Simulation summary

We ran vdW-DF3-opt2 on Mg5PbSSe5 (R3, rhombohedral) and found that its hole mass (harmonic mean over directions) is 1.249 m_e.
When VFeCo6 (P-6m2, hexagonal) is calculated with rVV10 (remark: doubtful), the magnetic moment is 1.01 μB/atom.
When TiCrNi6 (Pmm2, orthorhombic) is calculated with PET-OMat-S (machine-learned potential), the volume is 11.3 Å³/atom.
We ran MACE-MPA-0 (machine-learned potential) on Ni2AuAgIn2 (Amm2, orthorhombic) and found that its shear modulus (Hill average) is 34.94 GPa, its Young's modulus (Hill average) is 92.04 GPa, its Poisson's ratio (Hill average) is 0.317, its longitudinal speed of sound in a polycrystal is 3.699 km/s, its transverse speed of sound in a polycrystal is 1.914 km/s and its elastic Debye temperature is 239.4 K.